Computed values

According to r²SCAN+rVV10, an isolated slab with 8 metal-atom layers built from bulk P42/nmc ZrO2 in the (110) orientation (indexed on a 3.6 × 3.6 × 5.2 Å cell, with 2 × (O replaced by 2 F) on each face per 26 Å² cell) (remark: not checked against measurements; it may have no barrier to the lower form; only metastable; the k-mesh can miss a band edge) has a depth of the bulk conduction band minimum below the mean vacuum level of the two faces of 3.63 eV.
At the r²SCAN+rVV10 level, a free-standing (001) film of 2 cation layers cut from monoclinic (P21/c) Hf0.5Zr0.5O2 (Hf and Zr in alternate planes, bare) (remark: not checked against measurements; it may have no barrier to the lower form; only metastable; the k-mesh can miss a band edge) shows an electron affinity (EA) from the bulk conduction band minimum, higher-vacuum-level face of 3.05 eV and an electron affinity (EA) based on the bulk conduction band edge, on the side where the vacuum level is lower of 2.96 eV.
At the one-shot HSE06 on r²SCAN+rVV10 orbitals and geometries level, a free-standing (010) slab of monoclinic (P21/c) HfO2 with 6 cation layers (with 1 × (O replaced by 2 F) on each face per 26 Å² cell) (remark: not checked against measurements; the k-mesh can miss a band edge) shows a depth of the bulk conduction band minimum below the mean vacuum level of the two faces of 3.30 eV.